Calculated properties

According to r2SCAN+rVV10, amorphous Zn0.31Mg0.3In0.29Ga0.1O1.195 (remark: a learned potential made the glass) has a mean Born charge (Ga) of 2.83 e, a mean Born charge (In) of 3.11 e, a mean Born charge (Mg) of 2.02 e, a mean Born charge (O) of -2.04 e and a mean Born charge (Zn) of 2.06 e.
According to r2SCAN+rVV10, amorphous Si0.42Nb0.32Ge0.26O2.16 (remark: a learned potential made the glass; the cells have voids) has a mean Born charge (Ge) of 3.49 e, a mean Born charge (Nb) of 5.05 e, a mean Born charge (O) of -1.87 e and a mean Born charge (Si) of 3.60 e.
According to r2SCAN+rVV10, amorphous AlMgOxNy (Al:Mg = 53:47, O:N = 91:9) (remark: a learned potential made the glass) has a mean Born charge (Al) of 2.55 e, a mean Born charge (Mg) of 1.97 e, a mean Born charge (N) of -2.13 e and a mean Born charge (O) of -1.86 e.
At the r2SCAN+rVV10 level, amorphous Al0.54La0.46O1.5 (remark: a learned potential made the glass) shows a mean Born charge (Al) of 2.66 e, a mean Born charge (La) of 3.99 e and a mean Born charge (O) of -2.18 e.
At the r2SCAN+rVV10 level, amorphous Al0.66Y0.34O1.5 (remark: a learned potential made the glass) shows a mean Born charge (Al) of 2.73 e, a mean Born charge (O) of -2.02 e and a mean Born charge (Y) of 3.63 e.
At the r2SCAN+rVV10 level, amorphous Zr0.76La0.24O1.88 (remark: a learned potential made the glass) shows a mean Born charge (La) of 4.31 e, a mean Born charge (O) of -2.59 e and a mean Born charge (Zr) of 5.06 e.
At the r2SCAN+rVV10 level, amorphous Ge0.38Se0.62 (remark: a learned potential made the glass) shows a mean Born charge (Ge) of 2.35 e and a mean Born charge (Se) of -1.44 e.
According to r2SCAN+rVV10, amorphous HfAlZrLaOxNy (Hf:Al:Zr:La = 50:26:15:9, O:N = 69:31) (remark: a learned potential made the glass) has a mean Born charge (Al) of 2.92 e, a mean Born charge (Hf) of 4.72 e, a mean Born charge (La) of 4.24 e, a mean Born charge (N) of -3.03 e, a mean Born charge (O) of -2.52 e and a mean Born charge (Zr) of 4.92 e.
According to r2SCAN+rVV10, amorphous Si–N–H (36.4 at.% Si, 37.7 at.% N and 26 at.% H, ρ = 2.3 g/cm³) (remark: a learned potential made the glass) has a mean Born charge (H) of -0.43 e, a mean Born charge (N) of -2.41 e and a mean Born charge (Si) of 2.78 e.
According to r2SCAN+rVV10, amorphous Ti0.63Al0.24La0.13O1.815 (remark: a learned potential made the glass) has a mean Born charge (Al) of 3.24 e, a mean Born charge (La) of 4.43 e, a mean Born charge (O) of -2.42 e and a mean Born charge (Ti) of 4.82 e.
At the r2SCAN+rVV10 level, amorphous Ge0.23Te0.48Se0.29 (remark: a learned potential made the glass) shows a mean Born charge (Ge) of 2.34 e, a mean Born charge (Se) of -1.52 e and a mean Born charge (Te) of -0.20 e.
According to r2SCAN+rVV10, amorphous Hf93Pb7 oxide (remark: a learned potential made the glass) has a mean Born charge (Hf) of 5.00 e, a mean Born charge (O) of -2.53 e and a mean Born charge (Pb) of 3.27 e.
According to r2SCAN+rVV10, amorphous La0.81Al0.19O1.5 (remark: a learned potential made the glass) has a mean Born charge (Al) of 2.59 e, a mean Born charge (La) of 4.02 e and a mean Born charge (O) of -2.50 e.
At the r2SCAN+rVV10 level, amorphous Zr0.44La0.22Al0.2Hf0.14O1.79 (remark: a learned potential made the glass) shows a mean Born charge (Al) of 2.94 e, a mean Born charge (Hf) of 4.82 e, a mean Born charge (La) of 4.22 e, a mean Born charge (O) of -2.43 e and a mean Born charge (Zr) of 4.95 e.
At the r2SCAN+rVV10 level, amorphous HfLaOxNy (Hf:La = 89:11, O:N = 95:5) (remark: a learned potential made the glass) shows a mean Born charge (Hf) of 4.93 e, a mean Born charge (La) of 4.33 e, a mean Born charge (N) of -3.05 e and a mean Born charge (O) of -2.53 e.
At the r2SCAN+rVV10 level, amorphous N0.55Si0.3B0.15 (ρ = 2.854 g/cm³) (remark: a learned potential made the glass) shows a mean Born charge (B) of 2.16 e, a mean Born charge (N) of -2.41 e and a mean Born charge (Si) of 3.35 e.